Computed values

Task: estimate the PBEsol on HSE06 bands + spin-orbit coupling result for BaZnAsH (P3m1).
Answer: 300 K electron mobility averaged over x, y and z 329.4 cm² V⁻¹ s⁻¹, electron mobility perpendicular to the c axis at 300 K 458.8 cm² V⁻¹ s⁻¹, mobility of electrons parallel to the c axis at T = 300 K 70.53 cm² V⁻¹ s⁻¹, directionally averaged hole mobility at 300 K 96.29 cm² V⁻¹ s⁻¹, mobility of holes parallel to the basal plane at T = 300 K 127.8 cm² V⁻¹ s⁻¹ and μh along c at 300 K 33.32 cm² V⁻¹ s⁻¹

Q: What does PBEsol on HSE06 bands + spin-orbit coupling give for Zn2MgS3 (I-4m2) (sheared by +1.5% between the [001] and [110] axes)?
A: The 300 K electron mobility averaged over x, y and z is 338.9 cm² V⁻¹ s⁻¹ and the directionally averaged hole mobility at 300 K is 30.50 cm² V⁻¹ s⁻¹.

Q: What does PBEsol on HSE06 bands + spin-orbit coupling give for Al3P2Sb (I-4m2) (+2% isotropic strain within the (001) plane)?
A: The 300 K electron mobility averaged over x, y and z is 410.8 cm² V⁻¹ s⁻¹, the directionally averaged electron mobility in the plane of the applied strain at T = 300 K is 564.0 cm² V⁻¹ s⁻¹, the out-of-plane component of the electron mobility μn under in-plane strain (300 K) is 104.4 cm² V⁻¹ s⁻¹, the directionally averaged hole mobility at 300 K is 451.2 cm² V⁻¹ s⁻¹, the 300 K average hole mobility in the plane of the applied strain is 555.1 cm² V⁻¹ s⁻¹ and the hole mobility perpendicular to the strained plane at 300 K is 243.4 cm² V⁻¹ s⁻¹.

Task: estimate the PBEsol on HSE06 bands + spin-orbit coupling result for InGeAsS (P3m1).
Answer: 300 K electron mobility averaged over x, y and z 1680 cm² V⁻¹ s⁻¹, electron mobility perpendicular to the c axis at 300 K 1758 cm² V⁻¹ s⁻¹, mobility of electrons parallel to the c axis at T = 300 K 1525 cm² V⁻¹ s⁻¹, directionally averaged hole mobility at 300 K 172.2 cm² V⁻¹ s⁻¹, mobility of holes parallel to the basal plane at T = 300 K 68.28 cm² V⁻¹ s⁻¹ and μh along c at 300 K 380.0 cm² V⁻¹ s⁻¹